Computed values

Formula & Functional & Result \\
\hline
O adsorbed on a Pt/Cu/Pt(111) sandwich structure strained by -1% & the mean of r2SCAN and BEEF-vdW & O adsorption energy at 1/4 ML -0.68 eV; O adsorption energy from 1/4 to 1/2 ML -0.104 eV; energy of swapping the top two layers under oxygen -0.14 eV/atom \\
oxygen on Tc(0001) at +3.6% strain & BEEF-vdW (Quantum ESPRESSO, free layers: 2, k points: 12, layers: 4) & O adsorption energy at 1/4 ML -3.71 eV; O adsorption energy from 1/4 to 1/2 ML -3.40 eV; change in work function at 1/4 ML 0.24 eV; upright O vibration at 1/4 ML 464 cm⁻¹ \\
oxygen on Pt(111) at +2% strain & the mean of r2SCAN and BEEF-vdW & O adsorption energy at 1/4 ML -1.26 eV; O adsorption energy from 1/4 to 1/2 ML -0.796 eV; O adsorption energy from 1/2 to 1 ML 0.249 eV; change in work function at 1/4 ML 0.16 eV; upright O vibration at 1/4 ML 434 cm⁻¹; energy of swapping the top two layers under oxygen 0.00 eV/atom \\
O-covered Rh(111) under a strain of +1.5% & the mean of r2SCAN and BEEF-vdW & O adsorption energy at 1/4 ML -1.98 eV; O adsorption energy from 1/4 to 1/2 ML -1.63 eV; O adsorption energy from 1/2 to 1 ML -0.907 eV; change in work function at 1/4 ML 0.52 eV; upright O vibration at 1/4 ML 447 cm⁻¹; energy of swapping the top two layers under oxygen 0.00 eV/atom \\